First-principles data

[CCSD(T)//ωB97X-D3(BJ)] bimolecular gas-phase exchange MoO2F2 + AlH3 → MoH(O)2F + AlH2F (remark: not checked against measurements; its basis overbinds saddles with such heavy atoms, so the barrier is probably too low): ΔHTS (298 K, singlet, step 2 of 2, vs. separated reactants) = -106.1 kJ/mol
[r²SCAN+rVV10 on rescaled r²SCAN geometries] RhAl in Pm-3m, bound O–vacancy pair, with the vacancy on the Rh site,, O adjacent to 4 Al and 1 Rh (remark: not checked against measurements): interstitial O–vacancy binding energy without zero-point correction (positive = attractive) = 2.47 eV, zero-point-corrected vacancy binding energy E_bind of interstitial O (ZPE from r2SCAN, positive when binding is favorable) = 2.49 eV
[r²SCAN-D4//ωB97X-D3(BJ)] the gas-phase dissociation SnMe2(OH)2 → SnMe(OH)2 + CH3 (remark: not checked against measurements): bond dissociation energy at 0 K = 2.57 eV
[r2SCAN meta-GGA] Lu3Ge4 in Cmcm, r²SCAN geometry, a < b < c setting: ρλ along the a axis at constant λ = 22.3 ×10⁻¹⁶ Ω m², ρ₀λ product along b (constant mean free path approximation) = 35.3 ×10⁻¹⁶ Ω m², resistivity–mean free path product for transport along c, constant-λ approximation = 25.6 ×10⁻¹⁶ Ω m², ρ·λ (constant-MFP model, with ρ taken as 3/Tr σ) = 26.7 ×10⁻¹⁶ Ω m²
[B3LYP-D4/C-PCM] third transition state for cleavage of the Al–N bond in the AlN cluster model Al(OH)2(H2O)-NHAl(OH)2(H2O) by HF2⁻ in aqueous solution, 3 further explicit waters, etchant at 1 mol/L, a path on which the metal first binds the new group; at this point: Al-N breaks: Al–N distance to the leaving group = 3.075 Å, imaginary frequency (absolute value) = 91 cm^-1
[HSE06 hybrid DFT] monoclinic ZrO2 in P21/c, interstitial O next to interstitial O, in its lowest form at each charge (remark: not checked against measurements): hydrostatic strain-induced shift in formation energy for charge state q = +2 at ΔV/V = -1.5%, with EF at the valence band maximum = 161 meV, hydrostatic strain-induced shift in formation energy for charge state q = +2 at ΔV/V = +1.5%, with EF at the valence band maximum = -178 meV, change in defect formation energy at -2% biaxial strain in the (001) plane for charge state +2, with the Fermi level at the VBM = 135 meV, change in defect formation energy at +2% biaxial strain in the (001) plane for charge state +2, with the Fermi level at the VBM = -144 meV, strain-induced shift in formation energy for charge state q = +2 with EF at the valence band maximum, uniaxial stress along [100], ε = -1% = 3 meV, strain-induced shift in formation energy for charge state q = +2 with EF at the valence band maximum, uniaxial stress along [100], ε = +1% = -5 meV
[RPBE] Σ9 (114)[1-10] symmetric tilt grain boundary in bcc W, tension along z (GB normal) at 0 K, εxx = εyy = 0, 34-site bicrystal, min. width 4.5 Å, inter-GB distance 13 Å, ENCUT = 520 eV, εzz referred to the pure bicrystal length, σzz > 0 for tension (remark: not fully relaxed): normal stress at 14.25% strain = 21.6 GPa, normal stress at 15% strain = 20.6 GPa
[r2SCAN meta-GGA] In-Ga-Zn oxide (amorphous, 4:1:1 metal atomic ratio), In atom (bonded to 6 O; 2.57 Å from the defect) at interstitial H (charge +1; as a hydroxyl; nearest metals In at 2.5 Å, In at 2.6 Å, In at 2.8 Å, Ga at 3.1 Å and In at 3.1 Å) (remark: such values missed their lab check, which had only other elements; a learned potential made the glass; the sign means little, as η is near 1): ¹¹⁵In C_Q = 239 MHz, asymmetry ηQ of the quadrupole coupling tensor = 0.93
[ωB97M(2)//PBE0-D3(BJ)] gas-phase reaction Zn(NEt2)2 + NH3 → Zn(NH2)(NEt2) + HNEt2 (remark: not checked against measurements): ΔH(298 K) of reaction = 5.1 kJ/mol
[r²SCAN+rVV10//rev-vdW-DF2] the reaction Hf(NH2)Cl4* → Hf(NH)Cl4* + H* on Hf/N-terminated HfN(100) (remark: this method puts whole depositions too far uphill; the program warned about an electronic state): reaction energy at infinite separation of the adsorbed species = -0.43 eV
[ωB97M-V//ωB97X-D3(BJ)] the gas-phase dissociative ionization e⁻ + tBuF → CH3CF(CH2)CH3⁺ (rearranged) + H + 2 e⁻, parent molecule: tert-butyl fluoride: 0 K thermochemical limit for the reaction = 11.21 eV
[scalar-relativistic PBE0] Be + Lu system (two neutral atoms in free space), zero of energy at infinitely separated atoms, lowest electronic state obtained (remark: not checked against measurements): E_int at R = 1 Å = 38.93 eV, E_int at R = 1.1 Å = 25.26 eV, E_int at R = 1.2 Å = 16.84 eV, E_int at R = 1.3 Å = 11.62 eV, E_int at R = 1.4 Å = 8.291 eV, E_int at R = 1.5 Å = 6.077 eV
[harmonic transition-state theory on optB88-vdW//rev-vdW-DF2] H abstraction from adsorbed cyclo[CH2CH2CHCHCH2CHCHCH] giving adsorbed cyclo[CH2CHCHCHCH2CHCHCH] and adsorbed H on Al-terminated θ-CuAl2(001) (remark: the same calculation in rev-vdW-DF2 missed its lab check on barriers): lg(k_fwd/s⁻¹) at 200 °C = 2.5, lg(k_fwd/s⁻¹) at 300 °C = 4.3, lg(k_fwd/s⁻¹) at 400 °C = 5.6, lg(k_rev/s⁻¹) at 300 °C, site-normalised, unit coverages = 4.6
[PBE0-D3(BJ)//ωB97X-D3(BJ)] gas-phase DI channel e⁻ + TiHF2 → 2e⁻ + TiF2⁺ + H (remark: not checked against measurements): 0 K thermochemical limit for the reaction = 10.55 eV
[RPBE//rev-vdW-DF2] H2 adsorbed on Mo(110) precovered with 10.7 H per nm², 1.12 nm² cell (remark: the same calculation in rev-vdW-DF2 missed its lab check on clean surfaces; it may split as it lands): surface binding energy of the adsorbate, Eb (negative if bound) = 0.04 eV, change in adsorption energy relative to the clean surface (positive = weaker binding) = 0.25 eV
[r2SCAN meta-GGA] amorphous InGaZnO4 (cooled at 270 K/ps), Zn atom (bonded to 4 O at 1.89 to 2.03 Å), defect-free, quenched sample 8 (remark: such values missed their lab check; a learned potential made the glass): ⁶⁷Zn quadrupolar coupling constant C_Q = 19.1 MHz, asymmetry ηQ of the quadrupole coupling tensor = 0.35
[optB88-vdW//rev-vdW-DF2] reaction Mo(Cp)* + H* → Mo* + CpH* on Si-terminated tetragonal MoSi2(112) (remark: this method puts whole depositions too far uphill): reaction energy at infinite separation of the adsorbed species = 1.95 eV
[optB88-vdW//rev-vdW-DF2] H2O adsorbate on the mixed molybdenum/nitrogen termination of beta-Mo2N(001) (remark: the same calculation in rev-vdW-DF2 missed its lab check): surface binding energy of the adsorbate, Eb (negative if bound) = -0.83 eV
[scalar-relativistic Hartree-Fock] Ar + Sb system (two neutral atoms in free space), zero of energy at infinitely separated atoms, lowest electronic state obtained (remark: not checked against measurements): E_int at R = 0.6 Å = 985.7 eV, E_int at R = 0.7 Å = 587.7 eV, E_int at R = 0.8 Å = 367.0 eV, E_int at R = 0.9 Å = 241.8 eV, E_int at R = 1 Å = 165.2 eV, E_int at R = 1.1 Å = 115.2 eV
[HSE06 hybrid DFT] regular As-As bond near the Al2O3/As-terminated In0.5Ga0.5As(001) interface, 1.2 Å into the In0.5Ga0.5As from interface 1, the upper As-terminated (001) face of In0.5Ga0.5As against Al2O3, total charge 0, reaction: among the atoms of As-As + H2O, a step that breaks As-Al and O-H and forms As-H (remark: one path at one site in one model; not checked against measurements): total-energy change from initial to final state = -0.44 eV
[HSE06 hybrid DFT] Al2O3 film on the GaN(0001) substrate, Ga atom (bonded to 4 N at 1.94 to 1.95 Å; 6.1 Å into the GaN from the interface at the Ga face (0001) of GaN) in a stack (remark: one small model of the interface; the glass has partly ordered): ground-state Ga partial charge from intrinsic atomic orbitals = 0.86 e
[optB88-vdW//rev-vdW-DF2] elementary step CH2OH* → CH2* + OH* on CoAl(110) with mixed Al/Co termination (remark: the same calculation in rev-vdW-DF2 missed its lab check): energy barrier for the surface reaction from the adsorbed initial state = 0.09 eV
[r²SCAN on r²SCAN+rVV10 geometries] bare Rh(111) slab, reacted XeF2 (split into Xe (on Rh) and 2 × F (on Rh)), surface coverage 1.01 nm⁻² (remark: other products may be lower): work function after adsorption = 5.01 eV
[HSE06 hybrid DFT] sinoite (Si2N2O), P–H complex (P_Si–H_i), charge -1, spin 1/2, about C1 symmetry, nucleus: Si with 1 O at 1.62 Å and 3 N at 1.72 to 1.73 Å, 2.74 Å from the atom with the most spin (remark: this charge is never the stable one): Voronoi spin population of the atom = 0.006 electrons, integrated s spin density inside the atomic PAW sphere = 0.001 electrons, atomic p spin population ρp (PAW sphere) = 0.001 electrons, d-orbital spin population in the atom's PAW sphere = 0.001 electrons
[GGA-PBEsol] cubic diamond (C), diffusion of interstitial Ag, path: the lowest for long-range travel, charge 0 (remark: a change of spin could lower the barrier; a rival form or path lies close; the same calculation in r2SCAN missed its lab check): lowest principal value of the elastic dipole difference, saddle point minus orientation-averaged ground state (positive = expansive) = -25.6 eV, intermediate principal component of the activation elastic dipole, saddle point minus orientation-averaged ground state (positive if it expands the crystal) = 14.0 eV, largest principal value of the saddle-point elastic dipole tensor relative to the orientationally averaged ground-state dipole tensor (positive for lattice expansion) = 15.2 eV
[HSE06 hybrid DFT] P21/c monoclinic phase of ZrO2 with Y dopants on 12.5% of cation sites and Nb co-dopants on 12.5%, 0 GPa, Zr24Y4Nb4O64 quasirandom supercell, single configuration (remark: not checked against measurements): min(apc, bpc, cpc) = 5.162 Å, intermediate pseudo-cubic cell parameter = 5.205 Å, length of the longest pseudocubic cell edge = 5.346 Å
[HSE06 on r²SCAN+rVV10 geometries] tin-doped tetragonal-phase HfO2 (P42/nmc), doping level 37.5% of cation sites, 0 GPa, Hf20Sn12O64 quasirandom supercell, single configuration (remark: not checked against measurements; the tetragonal cell is distorted, and is tetragonal only on average): calculated bandgap (counting any defect levels) = 4.66 eV
[rev-vdW-DF2//r²SCAN+rVV10] Mo native oxide, modeled as a-MoO3 with 4.1 OH/nm², reaction MoCl5 → MoCl4* + Cl* at a full inhibitor layer of 3-hexyne (bound by hexyne + H* → C6H11*; 2.7 per nm²), less one molecule per cell,, supercell area of 1.46 nm² (remark: not checked against measurements; one patch of a glass that a learned potential made; the top may be a constrained point on the way into the layer): apparent activation energy relative to the separated reactants = -0.46 eV, Ea from the adsorbed state = 0.27 eV, change in transition-state energy on inhibition, inhibited minus uninhibited, most favourable site on each surface = 0.29 eV
[DD-PBE0] substitutional nitrogen impurity (N_O) in an amorphous oxide of In and Zn in the atomic ratio 5:1, at an O site originally bonded to Zn at 2.04 Å, In at 2.27 Å, In at 2.32 Å, In at 2.43 Å, In at 2.53 Å (remark: a learned potential made the glass; not checked against measurements, and a related check on crystals missed; a single hole may be bound too weakly; one site in one model): effective Hubbard correlation energy U of the defect = -0.25 eV
[transition-state theory on optB88-vdW//r²SCAN+rVV10] a-Ta2O5 with an OH site density of 4.7 sites/nm², reaction O-[C3H9Si]* + MoCl5 → O-MoCl4* + [C3H9Si]Cl at a full inhibitor layer of (dimethylamino)trimethylsilane (bound by SiMe3(NMe2) + H* → SiC3H9* + C2H7N; 3.9 per nm²), less one molecule per cell,, 1.27 nm² surface unit cell, gas-phase pressure of 10 Pa (remark: not checked against measurements; one patch of a glass that a learned potential made; the slab has a lower form; with estimated vibrations): log10 of the net rate per site in s⁻¹ at 250 °C, ignoring competing reactions = -18.2, log10 of the net rate per site in s⁻¹ at 400 °C, ignoring competing reactions = -14.1, log10 of the net rate per site in s⁻¹ at 550 °C, ignoring competing reactions = -11.5
[HISS] regular Zn-O bonding site near the all-amorphous interface of HfO2 on InGaZnO4, 0.4 Å into the amorphous HfO2 from interface 1, total charge 0, reaction: among the atoms of Zn-O + HF, a step that breaks Ga-O, Ga-O, Zn-O, Zn-O, O-H, Hf-O and Hf-O and forms Zn-O, O-H and Hf-O (remark: one path at one site in one model; a more direct path may be much lower; more than one step, with one saddle converged; not checked against measurements): transition-state energy relative to the isolated neutral site and gas-phase HF = 0.80 eV
[PBEsol on HSE06 geometries] beta-Si3N4, Y dopant on a Si site (Y_Si), charge 0, spin 1/2, about Cs symmetry, nucleus: N with 3 Si at 1.75 to 1.78 Å, 2.84 Å from the atom with the most spin, mean of 2 alike: ¹⁴N Fermi contact hyperfine constant = 4.88 MHz, ¹⁴N anisotropic hyperfine constant b (A∥ = a + 2b) = 4.76 MHz, ¹⁴N quadrupole coupling constant e²qQ/h = -1.27 MHz, Voronoi spin population of the atom = 0.091 electrons